DFT results

1. Cs4Pt3Hg10 (I4/mmm): r2SCAN meta-GGA magnetic moment 0.0 μB/atom